Computed values

According to r²SCAN+SOC, an In2CuPd3(110) slab in P4/mmm, #123 (6.9 Å thick layer) (remark: doubtful: it includes the strain energy of another functional's geometry) has a surface energy of 0.95 J/m². At the PET-OMat-S (machine-learned potential) level, the (010) surface of Cd3ZnSe3Te in Cm (8.6 Å film) shows a surface energy of 0.18 J/m². According to DFT-r2SCAN, an Au4Pd4Hf(100) slab in I4/mmm, #139 (8.6 Å thick layer) has a surface energy of 1.52 J/m². At the DFT-r2SCAN level, the (110) surface of ZrPd2In in Fm-3m (9.2 Å film) shows a surface energy of 1.44 J/m². At the DFT-HSE06 level, the (110) surface of Sc5Pd4Al in P4/mmm (7.0 Å film) (remark: doubtful: it includes the strain energy of another functional's geometry) shows a surface energy of 1.30 J/m². According to DFT-HSE06, the (101) surface of NbRu3Ge2 in P4/mmm (5.7 Å film) (remark: doubtful: it includes the strain energy of another functional's geometry) has a surface energy of 2.09 J/m². At the PET-MAD-S 1.6 (machine-learned potential) level, an Ag3GeS4(110) slab in Pmn21, #31 (10.2 Å thick layer) shows a surface energy of 0.21 J/m². According to DFT-PBEsol, the (101) surface of Ti5Ru4Cu in P4/m (11.1 Å film) has a surface energy of 2.82 J/m².